Calculated properties

Within PBEsol, P segregated to the coincidence interface between Mo(110) and TiN(001) (1 solute per 0.84 nm², 12:10 surface unit cell match, twist angle 26.2°, TiN strain -1.9% and -4.1%) (remark: the same calculation in r2SCAN missed its lab check; an idealized interface, with no sites tried inside the TiN; the fracture surfaces are metastable) is found to have a Rice-Wang change in work of separation per solute atom, solute on the TiN fracture surface (negative if embrittling) of 3.33 eV.
Mg segregated at the Σ3 (112)[1-10] symmetric tilt grain boundary in fcc Rh (0.71 nm² per solute atom) was studied in RPBE (remark: only its sign in r2SCAN was checked against measurements), where its ΔW_sep per solute atom (Rice-Wang), as-cleaved solute site, negative for embrittlement equals -0.13 eV.
Within r2SCAN, tin at the Σ11 (332)[1-10] symmetric tilt boundary of body-centered cubic Mo (0.93 nm² per solute atom) (remark: only its sign was checked against measurements) is found to have a Rice-Wang strengthening energy per solute atom (positive = strengthening, negative = embrittling), solute in its most stable site on either fracture surface of -1.92 eV and a ΔW_sep per unit area with the solute on its preferred fracture surface, at the most stable site of -0.33 J/m2.
N interstitial at the (112)[1-10] symmetric tilt GB in θ-CuAl2 (0.83 nm² per solute atom) was studied in RPBE (remark: not checked against measurements; the fracture surfaces are metastable), where its Rice-Wang strengthening energy per solute atom (positive = strengthening, negative = embrittling), solute in its most stable site on either fracture surface equals -0.13 eV.
Within RPBE, interstitial hydrogen at the (101) twin boundary in C54 TiSi2 (A = 0.80 nm² per solute, unit cell set with c > b > a) (remark: not checked against measurements) is found to have a Rice-Wang strengthening energy per solute atom (positive = strengthening, negative = embrittling), solute in its most stable site on either fracture surface of -1.03 eV.
Within PBEsol, Hg segregated at the Σ9 (221)[1-10] symmetric tilt grain boundary in fcc Al (0.96 nm² per solute atom) (remark: only its sign in r2SCAN was checked against measurements) is found to have a Rice-Wang strengthening energy per solute atom (positive = strengthening, negative = embrittling), solute in its most stable site on either fracture surface of -0.51 eV.
Within PBEsol, Al at the coincidence interface between Ir(111) and bcc Ta(110) (A = 0.77 nm² per solute, coincidence lattice of 6:5 surface meshes, azimuthal rotation 19.5°, Ta strained by 0.8% and -1.3%) (remark: the same calculation in r2SCAN missed its lab check; an idealized interface, with no sites tried inside the Ta; the conductor would break within itself first) is found to have a Rice-Wang embrittlement energy per solute atom, signed negative for embrittlers and positive for cohesion enhancers, solute ending up on the Ta fracture surface of 1.44 eV.
Within r2SCAN, interstitial C at the metastable form of the coincidence interface of tetragonal MoSi2(110) with O-terminated α-quartz SiO2(0001) (1 solute per 1.59 nm², 9:7 surface unit cell match, twist angle 19°, SiO2 strain 4.4% and 4%) (remark: this method missed its lab check; an idealized interface, with no sites tried inside the SiO2; the partner has distorted; the clean interface may be only metastable; may not be fully relaxed; the host has moments that may be an artifact; the conductor would break within itself first; the fracture surfaces are metastable; the bare oxygen-rich face may have a lower form) is found to have a Rice-Wang change in work of separation per solute atom, solute on the MoSi2 fracture surface (negative if embrittling) of 0.61 eV and a change in ideal work of separation per unit area on solute segregation, solute remaining on the MoSi2 surface of 0.06 J/m2.
Within PBEsol, Ti at the Σ11 (113)[1-10] symmetric tilt grain boundary of fcc Ir (0.86 nm² per solute atom) (remark: only its sign in r2SCAN was checked against measurements) is found to have a Rice-Wang strengthening energy per solute atom (positive = strengthening, negative = embrittling), solute in its most stable site on either fracture surface of -0.12 eV.
interstitial O at the coincidence interface of NiAl(110) with two sheets of graphene (one solute atom per 1.04 nm², matched at 9:20 surface cells, rotated by 30°, graphene strained by 0.8% and -1.2%) was studied in RPBE+D4 (remark: the same calculation in r2SCAN missed its lab check; an idealized interface, with no sites tried inside the graphene), where its Rice-Wang change in work of separation per solute atom, solute on the NiAl fracture surface (negative if embrittling) equals -0.06 eV.
Within PBEsol, RuAl(110) / cubic 3C-SiC(111) (Si-terminated) coincidence interface containing interstitial H (1 solute per 1.64 nm², 13:20 surface unit cell match, twist angle 16.1°, SiC strain 0.8% and -1.3%) (remark: the same calculation in r2SCAN missed its lab check; an idealized interface, with no sites tried inside the SiC) is found to have a Rice-Wang change in work of separation per solute atom, solute on the RuAl fracture surface (negative if embrittling) of -0.37 eV.
Mo substituting for Ni at the Σ5 (310)[001] symmetric tilt grain boundary in NiAl with the CsCl structure (0.78 nm² per solute atom) was studied in PBEsol (remark: not checked against measurements), where its ΔW_sep per solute atom (Rice-Wang), as-cleaved solute site, negative for embrittlement equals 1.21 eV.